First-principles data

When Li2BaSiTe4 (space group I-42m) is calculated with r²SCAN, the volumetric mass density is 4.49 g/cm³, the energy relative to the most stable decomposition products is -25 meV per atom and the cohesive energy is 3.43 eV/atom.

We ran r²SCAN+rVV10 on Hg2GeSe4 (space group I-4) and found that its volumetric mass density is 7.10 g/cm³, its energy relative to the most stable decomposition products is -13 meV per atom and its cohesive energy is 2.62 eV/atom. Experiment gives it a density of 7.179 g/cm³ (tetragonal, low-temperature modification, calculated from X-ray cell).

We ran r²SCAN+rVV10 on rock-salt lead telluride (space group Fm-3m) and found that its volumetric mass density is 8.13 g/cm³ and its cohesive energy is 3.29 eV/atom. When it is measured, the density is 8.16 g/cm³ (given as specific gravity) and the cohesive energy is 465 kJ/mol (heats of formation).

We ran r²SCAN+U on FeZrF6 (space group P-1) and found that its volumetric mass density is 3.49 g/cm³ and its energy relative to the most stable decomposition products is 20 meV per atom.

When Ti3TaC2 (space group R-3m) is calculated with r²SCAN, the volumetric mass density is 7.22 g/cm³, the energy relative to the most stable decomposition products is 62 meV per atom, the cohesive energy is 6.90 eV/atom and the electronic density of states at the Fermi level N(E_F) is 0.73 per eV per atom.

When KInO2 (space group R-3m) is calculated with r²SCAN+rVV10, the volumetric mass density is 5.40 g/cm³, the energy relative to the most stable decomposition products is -136 meV per atom and the cohesive energy is 4.20 eV/atom.

We ran r²SCAN+U on GeV3O9 (space group Cc) and found that its volumetric mass density is 3.57 g/cm³ and its energy relative to the most stable decomposition products is 59 meV per atom.

When KSrCeSbO6 (space group F-43m) is calculated with r²SCAN, the volumetric mass density is 5.46 g/cm³, the energy relative to the most stable decomposition products is 24 meV per atom and the cohesive energy is 5.26 eV/atom.